DFT results

Q: What does r2SCAN+rVV10 give for an F atom (bonded to Mo, and to 2 W of the surface) of intact adsorbed MoF6 on bare W(110) (coverage 0.88 per nm²) (remark: partly dissociated, with a bond stretched by over 18%; at best metastable, as a reacted form is lower)?
A: The d(F–Mo) is 2.28 Å, the shortest F–W_surf bond distance is 2.14 Å, the length of the longest bond from fluorine to surface tungsten is 2.24 Å and the height along the surface normal, measured from the adsorbate-free slab's topmost heavy atom is 1.7 Å.